MoSi2 [I4/mmm], B bound to the Mo vacancy, 4 Si and 3 Mo around B, counting Mo vacancy formation relative to pure Mo, B supplied by B2H6 with loss of H2 / RPBE on rescaled r²SCAN geometries (remark: not checked against measurements; vacancy energies converge slowly with the cell's size in this crystal) / solution energy without ZPE correction 5.15 eV / ΔE_sol (with r2SCAN ZPE correction) 4.84 eV
amorphous-phase MgAl2O4, one N2 molecule, at the minimum-energy site of one simulation cell, centre 2.42 Å from the closest atom of the guest-free glass, closest contact N···Al = 1.97 Å / rev-vdW-DF2 on r²SCAN+rVV10 geometries (remark: not checked against measurements; a learned potential made the glass; the gas is partly an ion, which semilocal DFT favours) / energy of solution from the gas phase (negative if energetically favourable) 1.97 eV